Relaxed structures from a DFT study of CoCp(CO)2 adsorbed on chlorinated monoclinic HfO2(-111), with 2.3 terminal Cl and 6.9 bridging Cl per nm²

They can include metastable forms and reference structures, such as a clean host or a free molecule. Learned potentials proposed many of the starting structures, and made any amorphous part.

A slab (C7Cl24CoH5Hf36O62), relaxed in r2SCAN+rVV10 with the first 42 atoms held:
135
Lattice="11.8704 0 0 -4.9449 11.0328 0 0 0 32" pbc="T T F"
Cl 4.511 2.11 5
Cl -1.092 5.788 5.001
Cl 5.171 9.465 5
Cl -0.351 2.509 5.469
Cl 5.913 6.187 5.468
Cl 0.31 9.863 5.469
Cl 7.944 3.608 5.684
Cl 2.34 7.286 5.684
Cl -3.265 10.963 5.684
Cl 7.888 0.628 5.99
Cl 2.283 4.305 5.99
Cl -3.322 7.982 5.99
O 10.39 0.469 7.192
Hf 9.594 2.335 7.177
O 4.785 4.146 7.191
Hf 3.989 6.012 7.177
O -0.821 7.824 7.192
Hf -1.616 9.69 7.177
Hf 3.752 2.41 7.281
Hf -1.853 6.087 7.281
Hf 4.412 9.765 7.281
O 4.139 0.48 7.472
O -1.466 4.158 7.473
O 4.799 7.835 7.473
Hf 6.124 0.074 7.667
Hf 0.519 3.752 7.667
Hf 6.784 7.429 7.666
O 1.78 2.051 7.759
O 8.045 5.729 7.76
O 2.44 9.406 7.759
Hf 0.452 0.42 7.875
Hf 6.717 4.098 7.874
Hf 1.112 7.775 7.874
O 5.896 2.092 8.122
O 0.29 5.77 8.122
O 6.556 9.447 8.122
O -0.585 2.196 8.509
O 5.681 5.873 8.509
O 0.076 9.551 8.509
O 8.383 2.891 8.671
O 2.777 6.569 8.671
O -2.828 10.246 8.671
O 3.759 2.921 9.389
O -1.845 6.599 9.389
O 4.42 10.275 9.388
O 6.624 0.19 9.747
O 1.019 3.867 9.747
O 7.283 7.546 9.747
O 0.23 0.289 9.986
O 6.494 3.966 9.985
O 0.889 7.644 9.986
Hf 5.439 2.032 10.283
Hf -0.167 5.71 10.284
Hf 6.098 9.387 10.283
O 4.192 0.409 10.452
O -1.413 4.087 10.452
O 4.851 7.764 10.451
Hf -0.273 2.315 10.623
Hf 5.991 5.993 10.622
Hf 0.387 9.67 10.623
Hf 8.528 3.476 10.666
Hf 2.921 7.154 10.668
Hf -2.683 10.832 10.668
O 9.673 1.691 10.826
O 4.066 5.368 10.829
O -1.538 9.047 10.828
Hf 8.429 0.061 10.981
Hf 2.822 3.739 10.981
Hf -2.782 7.419 10.98
O 1.756 1.819 11.297
O 8.021 5.497 11.29
O 2.414 9.173 11.296
O 7.238 1.908 11.517
O 1.632 5.585 11.518
O -3.972 9.264 11.517
O 4.497 2.843 11.884
O -1.109 6.523 11.885
O 5.157 10.199 11.882
O -0.119 2.908 12.641
O 6.14 6.581 12.64
O 0.535 10.256 12.643
O 8.844 3.584 12.749
O 3.239 7.26 12.752
O -2.364 10.939 12.752
O 7.973 0 13.142
O 2.373 3.678 13.147
O -3.236 7.356 13.143
Hf 1.548 1.676 13.414
Hf 7.815 5.354 13.403
Hf 2.204 9.032 13.414
O 0.208 0.06 13.505
O 6.475 3.733 13.506
O 0.867 7.41 13.508
Hf 7.734 2.019 13.573
Hf 2.128 5.698 13.574
Hf -3.481 9.378 13.574
O 9.72 1.623 13.797
O 4.114 5.298 13.815
O -1.495 8.974 13.813
Hf 4.503 3.367 13.984
Hf -1.106 7.045 13.989
Hf 5.159 10.723 13.989
O 3.465 1.628 14.117
Hf -1.352 3.441 14.134
O -2.139 5.305 14.109
Hf 4.912 7.123 14.137
O 4.122 8.982 14.109
Hf -0.694 10.796 14.142
Cl 5.985 1.468 15.267
Cl 0.378 5.146 15.271
Cl 6.637 8.83 15.265
Cl 0.307 2.162 15.608
Cl 6.594 5.85 15.59
Cl 0.971 9.52 15.608
Cl 8.594 3.262 15.812
Cl 2.984 6.933 15.807
Cl -2.622 10.614 15.807
Cl 9.336 0.003 16.26
Cl 3.782 3.661 16.293
Cl -1.852 7.334 16.289
H 5.261 5.286 18.053
H 7.756 6.32 18.253
O 6.997 10.274 18.308
O 2.961 8.953 18.568
C 6.412 9.334 18.623
C 4.02 8.552 18.77
C 5.671 5.844 18.88
C 6.969 6.375 18.99
Co 5.577 7.924 19.133
C 4.958 6.207 20.073
H 3.925 5.97 20.276
C 7.068 7.049 20.261
H 7.94 7.574 20.619
C 5.837 6.915 20.943
H 5.594 7.309 21.916

A slab (C7Cl24CoH5Hf36O62), relaxed in r2SCAN+rVV10 with the first 42 atoms held:
135
Lattice="11.8704 0 0 -4.9449 11.0328 0 0 0 32" pbc="T T F"
Cl 4.511 2.11 5
Cl -1.092 5.788 5.001
Cl 5.171 9.465 5
Cl -0.351 2.509 5.469
Cl 5.913 6.187 5.468
Cl 0.31 9.863 5.469
Cl 7.944 3.608 5.684
Cl 2.34 7.286 5.684
Cl -3.265 10.963 5.684
Cl 7.888 0.628 5.99
Cl 2.283 4.305 5.99
Cl -3.322 7.982 5.99
O 10.39 0.469 7.192
Hf 9.594 2.335 7.177
O 4.785 4.146 7.191
Hf 3.989 6.012 7.177
O -0.821 7.824 7.192
Hf -1.616 9.69 7.177
Hf 3.752 2.41 7.281
Hf -1.853 6.087 7.281
Hf 4.412 9.765 7.281
O 4.139 0.48 7.472
O -1.466 4.158 7.473
O 4.799 7.835 7.473
Hf 6.124 0.074 7.667
Hf 0.519 3.752 7.667
Hf 6.784 7.429 7.666
O 1.78 2.051 7.759
O 8.045 5.729 7.76
O 2.44 9.406 7.759
Hf 0.452 0.42 7.875
Hf 6.717 4.098 7.874
Hf 1.112 7.775 7.874
O 5.896 2.092 8.122
O 0.29 5.77 8.122
O 6.556 9.447 8.122
O -0.585 2.196 8.509
O 5.681 5.873 8.509
O 0.076 9.551 8.509
O 8.383 2.891 8.671
O 2.777 6.569 8.671
O -2.828 10.246 8.671
O 3.759 2.922 9.388
O -1.845 6.598 9.389
O 4.42 10.277 9.388
O 6.625 0.19 9.748
O 1.019 3.868 9.748
O 7.284 7.544 9.747
O 0.229 0.289 9.985
O 6.495 3.967 9.985
O 0.89 7.644 9.986
Hf 5.438 2.033 10.283
Hf -0.165 5.709 10.285
Hf 6.099 9.387 10.282
O 4.193 0.409 10.449
O -1.413 4.087 10.451
O 4.852 7.764 10.451
Hf -0.273 2.315 10.624
Hf 5.993 5.992 10.622
Hf 0.387 9.67 10.623
Hf 8.528 3.477 10.667
Hf 2.922 7.154 10.668
Hf -2.682 10.834 10.666
O 9.672 1.691 10.831
O 4.067 5.369 10.827
O -1.537 9.046 10.828
Hf 8.428 0.061 10.98
Hf 2.824 3.739 10.983
Hf -2.781 7.417 10.98
O 1.754 1.82 11.296
O 8.021 5.497 11.295
O 2.414 9.175 11.296
O 7.238 1.909 11.516
O 1.633 5.585 11.519
O -3.971 9.263 11.511
O 4.496 2.842 11.883
O -1.107 6.52 11.886
O 5.156 10.196 11.883
O -0.125 2.903 12.644
O 6.145 6.585 12.641
O 0.537 10.261 12.643
O -2.362 10.941 12.746
O 8.848 3.587 12.752
O 3.237 7.264 12.752
O 7.977 0.002 13.145
O 2.369 3.676 13.147
O -3.232 7.356 13.144
Hf 1.548 1.675 13.414
Hf 7.814 5.356 13.411
Hf 2.206 9.033 13.414
O 0.205 0.056 13.499
O 6.475 3.739 13.504
O 0.868 7.412 13.511
Hf 7.731 2.024 13.57
Hf 2.126 5.697 13.576
Hf -3.474 9.378 13.566
O 9.714 1.622 13.817
O 4.113 5.3 13.799
O -1.488 8.975 13.806
Hf 4.502 3.368 13.992
Hf -1.104 7.045 13.99
Hf 5.16 10.725 13.983
O 3.464 1.628 14.117
Hf -1.352 3.443 14.141
O -2.143 5.307 14.121
Hf 4.91 7.12 14.133
O 4.123 8.985 14.116
Hf -0.69 10.799 14.141
Cl 5.988 1.473 15.262
Cl 0.379 5.146 15.274
Cl 6.645 8.817 15.259
Cl 0.313 2.165 15.606
Cl 6.575 5.843 15.605
Cl 0.976 9.528 15.61
Cl 8.592 3.259 15.816
Cl 2.988 6.936 15.811
Cl -2.647 10.613 15.778
Cl 3.776 3.682 16.276
Cl -1.833 7.352 16.293
Cl 4.454 11.015 16.295
H 6.757 10.402 17.843
O 4.508 0.858 18.112
C 3.445 0.896 18.558
O 1.323 3.641 18.644
H -2.848 9.155 18.631
C -4.603 10.518 18.785
C 1.556 2.535 18.861
Co 1.851 0.876 19.187
C -3.422 9.867 19.207
C -0.034 0.383 19.828
H 10.993 1.055 19.798
C -3.098 10.321 20.538
C 0.878 0.231 20.926
H -2.244 10.005 21.116
H 0.847 0.773 21.857
